Simulation summary

r²SCAN+rVV10 gives tetragonal Cu<sub>2</sub>GaBS<sub>4</sub> (I-4, tetragonal) a ρ<sub>calc</sub> of 4.34 g/cc, an energy above the convex hull of competing phases of 9 meV/atom and an atomisation energy per atom of 4.30 eV atom⁻¹.

r²SCAN+rVV10 predicts that monoclinic Sc<sub>2</sub>Ti<sub>2</sub>O<sub>7</sub> (C2/m, monoclinic) has a compression modulus of 147 GPa.

r2SCAN meta-GGA gives AgZn2O(BO3) (P21/c) an average volume per atom of 13.8 Å³ per atom.

r2SCAN meta-GGA gives the (311) surface of γ-Ge3N4 (Fd-3m) (remark: may be polar) a surface energy per unit area of 2.21 J m-2.

r2SCAN meta-GGA gives β-Li<sub>3</sub>TaO<sub>4</sub> a κ<sub>L</sub> along the highest-κ direction at 300 K (r2SCAN, BTE) of 3.05 W m-1 K-1.

r2SCAN meta-GGA predicts that tetragonal Cd<sub>3</sub>MnTe<sub>4</sub> (I-42m, tetragonal) has a theoretical E<sub>g</sub> of 1.48 eV.

strained cells' stresses (r²SCAN) gives orthorhombic BaNb<sub>8</sub>O<sub>14</sub> (Pbam, orthorhombic) a longitudinal elastic modulus (AMSET input) of 342 GPa.

HSE06 hybrid DFT predicts that triclinic CuAu<sub>2</sub>PO<sub>4</sub> (P1, triclinic) has a theoretical E<sub>g</sub> of 1.45 eV.